When orthorhombic BaMgF4(010) contacted by cubic V3Si(110) is calculated with r2SCAN+rVV10 with HSE06 band edges (remark: this method failed a lab check: a barrier's change between two metals on one substrate), the φBn is 1.47 eV and the φBp is 7.99 eV.